{"compound": "formation of COOH* and H* from HCOOH* on the Rh(211) slab with Cp preadsorbed at a surface density of 1.7 nm⁻²", "system": "1.78 nm² cell", "method": "rev-vdW-DF2", "remark": "this method missed its lab check on clean surfaces' barriers; the barrier may be too high, as the path starts above the reactants' lowest state; the layer rearranges into a higher form than its reference, and a lower one may exist; the search may have missed a lower arrangement of the layer; the saddle is mainly another motion than the bond's breaking", "forward activation barrier from the adsorbed reactant [eV]": 0.43, "reverse activation energy relative to the separately adsorbed products [eV]": 1.15}